Calculated properties

Q: What does GGA-PBEsol give for auric oxide [Fdd2] (uniaxial strain ε = +1.6% along [001])?
A: The hole effective mass (harmonic mean over directions) is 2.091 m₀, the E_strained − E_unstrained is 0.302 meV/atom and the axial stress under uniaxial loading (tensile positive) is 0.697 GPa.

Task: estimate the PBE+D3(BJ) result for VScAs2Br2 [Pm] (remark: doubtful).
Answer: hole effective mass (harmonic mean over directions) 2.124 m₀

Task: estimate the GLLB-SC result for ZnMgO2 [P-4m2] (biaxially strained by -1.2% in the (001) plane).
Answer: hole effective mass (harmonic mean over directions) 1.043 m₀

Task: estimate the PBE+D3(BJ) result for Ag4ClI3 [P3m1] (-1% uniaxial strain along [11-20]).
Answer: hole effective mass (harmonic mean over directions) 0.647 m₀, E_strained − E_unstrained 0.143 meV/atom and axial stress under uniaxial loading (tensile positive) -0.148 GPa

Task: estimate the rev-vdW-DF2 result for cubic ruthenium tetroxide (external pressure of 1 GPa).
Answer: hole effective mass (harmonic mean over directions) 3.530 m₀

Q: What does GGA-PBEsol give for CrLiNaO4 [Cmcm] ([001]–[100] shear strain: +2.25%)?
A: The hole effective mass (harmonic mean over directions) is 2.893 m₀, the E_strained − E_unstrained is 0.553 meV/atom and the shearing stress (τ) is 0.621 GPa.

Task: estimate the r2SCAN+rVV10 result for SnCd2SiN4 [Pc] (remark: doubtful).
Answer: hole effective mass (harmonic mean over directions) 0.518 m₀

Task: estimate the PBEsol+D3 result for Al2GaN2P [P2_1] (uniaxial strain ε = +1% along [100]) (remark: doubtful).
Answer: hole effective mass (harmonic mean over directions) 0.465 m₀

Task: estimate the GGA-PBEsol result for MgSnGe2N4 [Cm].
Answer: hole effective mass (harmonic mean over directions) 0.801 m₀

Task: estimate the vdW-DF-cx result for Sc2CaSi2O8 [P-3c1] (remark: doubtful).
Answer: hole effective mass (harmonic mean over directions) 3.640 m₀

Task: estimate the GGA-PBE result for α-cristobalite SiO2 [P41212].
Answer: hole effective mass (harmonic mean over directions) 2.117 m₀

Q: What does GGA-PBEsol give for Zn6Cd2S5Se3 [P3m1]?
A: The hole effective mass (harmonic mean over directions) is 0.374 m₀.

Task: estimate the PBE+D3(BJ) result for CdZnSeTe [Pmm2].
Answer: hole effective mass (harmonic mean over directions) 0.171 m₀

Q: What does r²SCAN give for Hf2Mg3O7 [Cmc2_1] ((001) in-plane biaxial strain of +4.5%, no out-of-plane cell relaxation)?
A: The hole effective mass (harmonic mean over directions) is 0.948 m₀, the E_strained − E_unstrained is 46.67 meV/atom and the average in-plane stress (σ_xx + σ_yy)/2 (tensile > 0) is 14.31 GPa.

Q: What does GGA-PBE give for MgO [P42/mnm] (+2% uniaxial strain along [001], other dimensions held)?
A: The hole effective mass (harmonic mean over directions) is 2.016 m₀, the E_strained − E_unstrained is 2.962 meV/atom and the axial stress under uniaxial loading (tensile positive) is 3.875 GPa.

Task: estimate the GGA-PBE result for Zn2CdMgO4 [Amm2].
Answer: hole effective mass (harmonic mean over directions) 0.523 m₀, polycrystalline shear modulus in the Voigt-Reuss-Hill approximation 29.17 GPa, Young's modulus (Voigt–Reuss–Hill average) 80.04 GPa, ν_VRH 0.372 and polycrystalline longitudinal sound velocity 5.399 km s⁻¹

Task: estimate the GGA-PBEsol result for HfZrSn2Se8 [C2] (-2% biaxial strain in the (010) plane) (remark: doubtful).
Answer: hole effective mass (harmonic mean over directions) 0.635 m₀

Task: estimate the GGA-PBE result for Sc4O3Se3 [P2/m].
Answer: hole effective mass (harmonic mean over directions) 1.009 m₀

Q: What does GGA-PBEsol give for Ga3InO6 [Cm] (external pressure of 3 GPa) (remark: doubtful)?
A: The hole effective mass (harmonic mean over directions) is 0.838 m₀.

Task: estimate the LDA result for Ga7P6As [Imm2].
Answer: hole effective mass (harmonic mean over directions) 0.183 m₀

Task: estimate the r²SCAN result for La2MgO4 [I4/mmm] (biaxially strained by +1.6% in the (001) plane) (remark: doubtful).
Answer: hole effective mass (harmonic mean over directions) 1.875 m₀

Task: estimate the LDA (VWN) result for cubic calcium zirconate (remark: doubtful).
Answer: hole effective mass (harmonic mean over directions) 1.271 m₀

Q: What does mBJ give for titanium dioxide-II [Pbcn] (biaxially strained by -3% in the (010) plane)?
A: The hole effective mass (harmonic mean over directions) is 1.528 m₀.
As measured, unstrained TiO2 (anatase, I41/amd) has a hole mass of 0.8 m_e (298 K).

Task: estimate the PW91 result for ScBN2 [Cm].
Answer: hole effective mass (harmonic mean over directions) 1.074 m₀

Task: estimate the GFN1-xTB (tight binding) result for zincblende silver bromide (biaxially strained by +1% in the (001) plane).
Answer: hole effective mass (harmonic mean over directions) 1.246 m₀, E_strained − E_unstrained 0.360 meV/atom and average in-plane stress (σ_xx + σ_yy)/2 (tensile > 0) 0.187 GPa
In the lab, unstrained AgBr (Fm-3m) shows a hole mass of 1.71 m_e (single crystal, polaron mass; one of two values from band anisotropy, cyclotron resonance).

Q: What does GLLB-SC give for cubic barium chloride [Fm-3m] (under uniaxial strain of +1.5% in the [001] direction, other dimensions fixed)?
A: The hole effective mass (harmonic mean over directions) is 1.336 m₀.

Task: estimate the GFN1-xTB (tight binding) result for WMo3S8 [Imm2] (remark: doubtful).
Answer: hole effective mass (harmonic mean over directions) 1.191 m₀

Task: estimate the GGA-PBEsol result for Cs2PdF6 [Fm-3m] (+2% uniaxial strain along [111]) (remark: doubtful).
Answer: hole effective mass (harmonic mean over directions) 6.026 m₀

Task: estimate the rev-vdW-DF2 result for thortveitite-type scandium disilicate.
Answer: hole effective mass (harmonic mean over directions) 3.260 m₀

Task: estimate the GGA-PBEsol result for MgCdZn6O8 [Cm].
Answer: hole effective mass (harmonic mean over directions) 0.458 m₀

Q: What does revTPSS give for cubic lead hafnate?
A: The hole effective mass (harmonic mean over directions) is 0.451 m₀.

Q: What does LDA give for cubic CaTiO3 [Pm-3m] (at 1.5 GPa) (remark: doubtful)?
A: The hole effective mass (harmonic mean over directions) is 1.099 m₀.